First-principles data

When an O atom (bonded to C; one of 6 alike) of intact adsorbed dicobalt hexacarbonyl tert-butylacetylene on Ir(111), with a quarter layer of O in fcc hollows (2×2) (coverage 0.98 per nm²) is calculated with PBEsol ΔSCF on r2SCAN+rVV10 geometries (remark: its lab check passed, but had no case like this; at best metastable, as a reacted form is lower; a charge-transfer final state, so the main line may lie higher), the O 1s BE (vs. E_F, one-point calibration to experiment) is 533.22 eV.
We ran HSE06 on r2SCAN geometries on the IDB* inversion domain boundary on (10-10) in hexagonal GaAs (#186) (remark: not checked against measurements) and found that its fault energy per unit area is 207 mJ/m².
We ran r2SCAN on (Zn, Si)-codoped GaN in the rocksalt structure (12.5% and 12.5% of cation sites, respectively) (stress-free, Ga₃₆Zn₆Si₆N₄₈ SQS supercell, one configuration) (remark: the same calculation in r2SCAN+rVV10 missed its lab check) and found that its energy referenced to the wurtzite polymorph is 879.8 meV per formula unit.
We ran ωB97M-V/SMD//B3LYP-D4 on H₂F₃⁻-mediated Si–N bond breaking in the Si(NH₂)₃-NH₂ cluster model of silicon nitride in water (3 additional explicit H₂O, etchant at 1 mol L⁻¹, associative reaction path) (remark: this method missed its lab check) and found that its Gibbs free energy of the reactant complex relative to the separated reactants at 25 °C is -9.9 kJ/mol, its first transition-state free energy referenced to the reactants at infinite separation (silicon–fluorine bond formation, 25 °C) is 8.1 kJ/mol, its free energy ΔG of the reaction intermediate referenced to infinitely separated reactants (adduct, 25 °C) is -46.4 kJ/mol, its relative Gibbs energy of TS2 (Si-N cleavage and H transfer, 25 °C, separated reactants = 0) is -25.6 kJ/mol and its free energy of the product complex with respect to the isolated reactants at 25 °C is -86.4 kJ/mol.
When the anatase phase of TiO₂ ((112)-oriented film under -2% biaxial strain, space group C2/c) is calculated with r2SCAN+rVV10 (remark: not checked against measurements), the oxygen character of the valence-band-edge states is 0.97 and the fractional contribution of titanium to the conduction band edge is 0.98.
When an In atom (neighbours O at 2.13, 2.19, 2.20, 2.23 and 2.26 Å; H at 1.92 Å; nearest metal In at 3.22 Å; 1.92 Å from the defect) at an O vacancy holding one H (charge +1; as H on metal; the missing O was bonded to 2 In, 1 Ga and 1 Zn; nearest metals In at 2.1 Å, Zn at 2.2 Å, In at 2.2 Å, Ga at 2.4 Å and In at 3.6 Å) in amorphous indium gallium zinc oxide with an atomic ratio of In:Ga:Zn = 10:1:1 is calculated with r2SCAN ΔSCF (remark: not checked against measurements; a learned potential made the glass; without the cell's charged background, about 0.2 eV higher per unit of positive charge), the E_B(In 3d) − ⟨E_B(In 3d, defect-free film)⟩ is 0.29 eV.
We ran r2SCAN on r2SCAN+rVV10 geometries on a slab model of the orthorhombic Pca21 ZrO₂ (111) surface (free-standing, 3 cation layers) (polar c axis, OH⁻ groups added to the positive face and H⁺ ions to the negative face, 1 of each per 46 Å² surface cell) (remark: not checked against measurements) and found that its surface energy σ (mean of both faces, relative to the crystal and free H2O at 0 K) is 1.0 J/m2, its relative energy (references: bulk monoclinic P21/c and free H₂O, 0 K) is 510.7 meV per cation, its relative energy of the parent bulk polymorph, referenced to bulk monoclinic P21/c is 50.0 meV per cation and its E_ads per charge pair put on the faces of the bare film by taking up H₂O (negative if favourable) is -1.853 eV.
We ran r2SCAN on AlWB MAB phase (remark: not checked against measurements) and found that its EPC constant λ is 0.252, its a-axis transport EPC constant is 0.252, its electron–phonon transport coupling parameter λ_tr for current along b is 0.271, its c-axis transport electron–phonon coupling constant is 0.246 and its ω_log is 24.6 meV.
When the gas-phase dissociative electron attachment e⁻ + InMe2(NC4H8) → InMe2⁻ + NC4H8 (ligand: pyrrolidino) is calculated with ωB97M-V//ωB97X-D3(BJ) (remark: not checked against measurements), the 0 K thermochemical threshold energy is 1.42 eV.
We ran r2SCAN+rVV10 on a surface O atom (bonded to H and Si, and to Al of the adsorbate; donating an H bond to O; 0.1 Å below the adsorbate-free surface's top heavy atom) beside the adsorbed product of the step O-H* + AlMe2Cl → O-AlMeCl* + CH4 on OH-terminated α-cristobalite SiO₂(101) bearing 4.9 single Si–OH groups per square nanometer (surface concentration Γ = 0.61 nm⁻²) (remark: the product may have lower forms) and found that its O–H bond length is 0.98 Å, its O–Si bond length is 1.69 Å, its bond length between surface O and adsorbate Al is 1.95 Å and its r(H···O) as hydrogen-bond donor is 2.15 Å.
When the gas-phase dissociative electron attachment e⁻ + PH2(SMe) → PH(SMe) + H⁻ is calculated with PBE0-D3(BJ)//ωB97X-D3(BJ) (remark: not checked against measurements), the 0 K thermochemical threshold energy is 2.41 eV.
When Sn migration by the vacancy mechanism in 4H-SiC (P63mc) (path: the lowest for long-range travel within one plane, on Si's site, paired with a vacancy of Si, charge 0) is calculated with HSE06 (remark: a rival form or path lies close; the supercell may bias an open shell's anisotropy; not checked against measurements), the minimum eigenvalue of ΔP_ij = P_ij(saddle) − ⟨P_ij(ground state)⟩, averaged over orientations, P being the elastic dipole tensor (positive for expansion) is 6.8 eV, the middle principal value of the elastic dipole difference between the transition state and the orientational average of the ground state, positive for expansion is 10.1 eV and the largest eigenvalue of ΔP_ij = P_ij(saddle) − ⟨P_ij(ground state)⟩ averaged over orientations (positive for lattice expansion) is 35.4 eV.
When heavily tellurium-doped 3C-SiC (F-43m) with 0.926% carbon-site substitution (4.5×10²⁰ cm⁻³) (periodically repeated neutral dopants, lattice constants fixed at the undoped r2SCAN values, no SOC) is calculated with r2SCAN (remark: not checked against measurements), the free-electron-to-donor ratio n/N_D is 2.
We ran r2SCAN on polar orthorhombic Hf₀.₅Zr₀.₅O₂ (space group 29) with cation-site Lu at 12.5% and compensating O vacancies on 3.12% of the O sublattice (0 GPa, Hf₁₄Zr₁₄Lu₄O₆₂ quasirandom supercell, single configuration, single domain, 1-axis on the long axis, 3-axis on the polarization vector as defined from cubic fluorite) (remark: not checked against measurements; functionals disagree widely) and found that its d33 is -0.4 pm/V and its effective piezoelectric coefficient d33,f of a clamped film along c is -1.07 pm/V.
We ran PBE0-D3(BJ)//ωB97X-D3(BJ) on gaseous SnF2(NH2) (name: amidodifluorotin) (remark: not checked against measurements; a structure keeps a stray imaginary mode) and found that its adiabatic ionisation potential (AIP) is 8.83 eV.
When H_i in a-In-Zn-O (In:Zn = 1:3) (model 5 (153 atoms/cell)) is calculated with DD-PBE0 (remark: a learned potential made the glass; the activation energy is too high, to judge by measurements; the highest saddle's energy is only estimated), the long-range migration barrier from the lowest-energy site, charge state +1 is 1.45 eV.
We ran HSE06 on the point defect Ge_Y in YAG (Al₅Y₃O₁₂) and found that its nearest-neighbor Ge-O distance (charge state +1) is 1.94 Å and its displacement of Ge from the lattice site in charge state +1 is 0.58 Å.
We ran LDA on r2SCAN+rVV10 geometries on a substrate-free HfO₂ film 8 cation layers thick, cut parallel to the (112) plane of the tetragonal P42/nmc crystal (HCl adsorbed on both surfaces at 3 per 36 Å² each, indexed to lattice parameters 3.6, 3.6 and 5.2 Å) (remark: not checked against measurements) and found that its relative energy of the parent bulk polymorph, referenced to bulk monoclinic P21/c is 114.6 meV per cation.
We ran HSE06-D3//r2SCAN+rVV10 on adsorbed WF₆ on a fluorinated α-Al₂O₃ (0001) surface carrying 15.3 bridging F atoms per nm² (coverage 0.73 × 10¹⁴ cm⁻², molecular state) (remark: not checked against measurements) and found that its binding energy to the surface (negative if bound) is -0.35 eV.
When rutile-structured TiO₂ with Ti-site co-substitution of 1 Be and 2 Ta per 16-f.u. supercell (lowest-energy configuration in the search, zero-stress geometry, symmetry Cm) is calculated with PBEsol (remark: not checked against measurements; the rutile cell is partly reconstructed; the rutile cell can't hold a distortion that may lower it), the calculated band-gap energy is 2.0 eV.
We ran r2SCAN+rVV10 on I-adsorbed Cu(111) (θ = 13.7 I/nm², initially adsorbate-free surface) (in-plane supercell area: 0.66 nm2) (remark: a rebuilt layer, which a real surface needn't reach; r2SCAN+rVV10's magnetism here may be an artefact; this method missed its lab check on level shifts) and found that its E_vac − E_F is 5.86 eV and its shift in work function (ΔΦ) caused by the surface modification is 0.92 eV.
When the band of the Al-O stretch of OH bonded to Al (mixed with the motion of the slab's own bonds; 8 modes per cell) on (3 OH + H₂O)/AlN(0001) with one adsorbate atop every surface Al (slab model with a cell area of 1.0 nm²) is calculated with PBEsol (remark: not checked against measurements; the slab has an unscreened polarization field), the integrated IR absorption intensity per cell, polarised along the surface normal is 7.7 km/mol.
When Rh(C₂H₅)F₂* → RhF₂* + C₂H₅* on Al/Rh-terminated RhAl(110) is calculated with harmonic transition-state theory on rev-vdW-DF2 (remark: this method missed its lab check on barriers), the log10 of the rate constant of the forward reaction in s⁻¹ at 200 °C is 0.8, the log10 of the rate constant of the forward reaction in s⁻¹ at 300 °C is 2.8, the log10 of the rate constant of the forward reaction in s⁻¹ at 400 °C is 4.2 and the log10 of the backward rate constant in site⁻¹ s⁻¹ at 300 °C and unit coverages is 6.3.
When an O atom (bonded to 3 In and 1 Zn; 2.73 Å from the defect) at an O vacancy (charge +2; the missing O was bonded to 2 In and 2 Zn; nearest metals Zn at 2.2 Å, In at 2.4 Å, In at 2.4 Å, Ga at 3.0 Å and Zn at 3.5 Å) in InGaZnO₄ in the amorphous phase is calculated with LAK on r2SCAN geometries (remark: such values missed their lab check; a learned potential made the glass; includes a lasting rearrangement of the glass), the ¹⁷O quadrupolar coupling constant C_Q is 4.24 MHz.